Calculations on the (100) facet of orthorhombic ordered InAs₀.₅Sb₀.₅ [Pmn2₁] (6.8 Å slab) with rev-vdW-DF2 yield an electron affinity of 4.51 eV.
With GFN1-xTB (tight binding), we obtain for a neutral Se vacancy defect in a sheet of NbSe₂ (36-site supercell) a N(E) within ~0.4 eV of EF of 0.957 states/eV per atom.
With optB86b-vdW, we obtain for the (100) facet of monoclinic CoPtGeSi [P2₁] (4.8 Å slab) a N(E) within ~0.2 eV of EF of 0.871 states/eV per atom.
With HSE06@PBE, we obtain for a neutral Zn-on-Mg antisite (site 1 of 2) in Mg2Zn3S5 [Cm] (30-atom cell) a calculated largest energy gap near the Fermi level of 3.347 eV and a calculated E_LUMO − E_HOMO of 3.347 eV.